Within DFT-r2SCAN, Rh1 Ru2 Sc3 [P4/mmm, tetragonal] (remark: metallic, and in good metals electrons carry most of the heat) is found to have a bulk over shear modulus of 2.45, a longitudinal sound speed of 5.59 km/s, a transverse sound speed of 2.88 km/s, a mean sound speed of 3.22 km/s, a Debye temperature of 378 K and a minimum lattice thermal conductivity of 0.98 W/(m K).

Ag5 Ca6 Mg1 [P2/m, monoclinic] was studied in DFT-r2SCAN (remark: metallic, and in good metals electrons carry most of the heat), where its bulk over shear modulus equals 2.90, its longitudinal sound speed equals 3.52 km/s, its transverse sound speed equals 1.71 km/s, its mean sound speed equals 1.93 km/s, its Debye temperature equals 194 K and its minimum lattice thermal conductivity equals 0.44 W/(m K).